| Crystal | Space group | Theory | Result |
|---|---|---|---|
| Au4Ge2Bi3 | P-1 | DFT-r2SCAN | reflectivity for light of wavelength 450 nm 71 %; reflectivity for light of wavelength 550 nm 71 %; reflectivity for light of wavelength 633 nm 72 %; reflectivity for light of wavelength 650 nm 72 % |
| Sc2NiGe | P2_1/m, No. 11 | DFT-r2SCAN | formation energy -0.74 eV atom⁻¹ |